DFT results

[HSE06+D3] C20H18 in No. 5: calculated bandgap = 3.9 eV
[PBEsol+SOC] B1 C1 Co2 In2 Rh4 in No. 139: magnetic moment = 0.1 Bohr magnetons per atom
[WC] Ca2 Mo1 O4 in No. 139: mean density of states in a window of roughly ±0.2 eV centred on E_F = 0.374 states/eV per atom
[HSE06+D3] HfClI3 in P63mc: atomic volume = 49 Å³ per atom
[PET-OMat-S (machine-learned potential)] Li1 Na1 S2 Zn1 in No. 8, in the NaLiMnS2 lattice: incompressibility = 33 GPa
[HSE06+D3(BJ)] C2H4N2O2 in P21/c: average electron effective mass = 1.19 m₀
[vdW-DF3-opt1] F6 Hg1 P6 Zn2 in No. 12: atomic volume = 16 Å³ per atom
[BEEF-vdW] Ge4 Pd6 Pt1 in No. 156 (remark: doubtful: it includes the strain energy of another functional's geometry): formation enthalpy = -0.3 eV per atom